DFT results

We ran HSE06 on Cl on O's site next to N on O's site in α-Al2O3 (R-3c) (charge +1, spin 1/2, about C1 symmetry, nucleus: Al with 4 O at 1.75 to 2.13 Å, 1 N at 2.02 Å and 1 Cl at 2.15 Å, 2.02 Å from the atom with the most spin) (remark: the isotropic part lacks core polarization) and found that its ²⁷Al Fermi contact coupling A_iso is 1.77 MHz and its axial part b of the aluminum-27 hyperfine interaction (A∥ = A_iso + 2b) is 2.89 MHz.
When Mg on Al's site next to S on N's site in wurtzite AlN (P63mc) (charge +1, spin 1/2, about Cs symmetry, nucleus: Al with 4 N at 1.87 to 1.90 Å, 1.9 Å from the atom with the most spin, mean of 2 alike) is calculated with DD-PBE0 on HSE06 geometries (remark: the isotropic part lacks core polarization), the ²⁷Al Fermi contact coupling A_iso is -26.2 MHz and the axial part b of the aluminum-27 hyperfine interaction (A∥ = A_iso + 2b) is 0.74 MHz.